- unsupported 8-cation-layer (001) slab cleaved from ferroelectric o-Hf0.5Zr0.5O2 (Pca21), alternating hafnium and zirconium planes, polar c axis, oxygen replaced with fluorine in a 1:2 ratio, 2 O replaced for every 26 Å² of each face, faces designated by the polarization as cut: r2SCAN+rVV10 (remark: not checked against measurements) energy of the crystal that it was cut from relative to the bulk monoclinic (P21/c) phase 39.3 meV per cation
- unsupported 8-cation-layer (101) slab cleaved from ferroelectric o-ZrO2 (Pca21), polar axis: c, substitution: O → 2 F, substitutions per face per cell: 1, cell area: 37 Å², face labels: by as-cut polarization: r2SCAN on r2SCAN+rVV10 geometries (remark: not checked against measurements) energy of the crystal that it was cut from relative to the bulk monoclinic (P21/c) phase 50.0 meV per cation
- unsupported 5-cation-layer (111) slab cleaved from ferroelectric o-HfO2 (Pca21), top and bottom surfaces each with 1 adsorbed H2O per 45 Å² cell, polar direction c: r2SCAN+rVV10 (remark: not checked against measurements) energy of the crystal that it was cut from relative to the bulk monoclinic (P21/c) phase 44.8 meV per cation